Computed values

compound	symmetry	system	method	remark	result	observed
Ti2Si3	Fdd2	-	vdW-DF2	-	calculated E_g 0.0 eV	-
Pd3Ni3CuAu2In3	P-1	-	r2SCAN	doubtful: the average over energy may be far from the value at the Fermi level itself, and can even change the other way	near-Fermi-level density of states (DOS, window half-width ≈ 0.4 eV) 0.389 states/eV per atom	-
Rh2PdZn3	P4/mmm	-	r2SCAN	-	atomic volume 13 Å3/atom	-
YCuSeTe	R-3m	on the lattice of LaCuSeTe	PBEsol	-	nearest-neighbor distance averaged over all atoms 2.666 Å; average distance from the Y site to its 10 nearest neighbors 3.108 Å	-
InAlP2	P3m1	-0.75% uniaxial strain along [0001]	M08-SO	-	calculated lowest direct band-gap energy E_dir 4.301 eV	Al0.5In0.5P (alloy, F-43m): smallest direct gap = 2.61 eV (film, 6e+17 carriers per cm³, p-type cladding layer in laser structure, photoreflectance)
SrGeO2	Pmmn	-	r2SCAN	without LO-TO splitting	highest Γ-point phonon frequency 765 1/cm	-
In4N3Sb	P3m1	-	PBEsol	without LO-TO splitting	highest Γ-point phonon frequency 582 1/cm	-
ordered Mg0.5Zn0.5S0.75Te0.25	Cmmm	-	PET-OMat-S (machine-learned potential)	-	B_0 69 GPa	-
CaCdH2O2F2	Pm	-	r2SCAN	-	lowest optical-branch frequency at the BZ center (negative for an imaginary mode) 81.70 1/cm; average high-frequency dielectric constant 2.574; polarization-averaged long-wavelength refractive index 1.604	-
Ba2CdSe2F2	P-4m2	-	PET-MAD-S 1.6 (machine-learned potential)	-	formation energy per atom -2.7 eV per atom	-
Au2ZnSnSe3S	Cm	-	PBEsol	without LO-TO splitting	highest Γ-point phonon frequency 301 1/cm	-
elpasolite K2LiScF6	-	-	HSE06	-	calculated lowest direct band-gap energy E_dir 9.404 eV	-
SrSc2O4	Fd-3m	-	r2SCAN	-	atomic volume 14 Å3/atom	-
MnPt8	I4/mmm	-	HSEsol	doubtful	atomic volume 15 Å3/atom	-
Sb2Se2Te	R3m	-1.2% uniaxial strain along [1-100]	LC-ωPBE	-	calculated lowest direct band-gap energy E_dir 4.510 eV	-
ScTiP2	R-3m	-	HSE06	-	formation energy per atom -1.5 eV per atom	-
La4P3Se	I4/mmm	-	GAM	-	near-Fermi-level density of states (DOS, window half-width ≈ 0.2 eV) 0.481 states/eV per atom	-
Lu2ZrO5	C2/c	-	HSE06	-	calculated E_g 5.9 eV	-
MgRhZn	Pm	-	r2SCAN	-	formation energy per atom -0.4 eV per atom	-
TiNbIn	I4mm	-	r2SCAN	-	atomic volume 19 Å3/atom	-
Ca2Sn4Se5S	Cmmm	-	PET-OMat-S (machine-learned potential)	-	formation energy per atom -1.0 eV per atom	-
FeNi2Cu	P4/mmm	-	PBEsol	-	near-Fermi-level density of states (DOS, window half-width ≈ 0.2 eV) 0.787 states/eV per atom; average v_F 3.672 10⁵ m/s; spin polarization around the Fermi energy -41.24 %; isotropic shear modulus μ (Hill approximation) 86.90 GPa; E_VRH 227.6 GPa; C11 332.0 GPa	-
H2SO4	C2/c	-	PET-OMAD-S+D3(BJ) (machine-learned potential)	without LO-TO splitting	highest Γ-point phonon frequency 2734 1/cm	-
Ba2Mg2O2SeTe	P3m1	-	r2SCAN+D3(BJ)	without LO-TO splitting	highest Γ-point phonon frequency 643 1/cm	-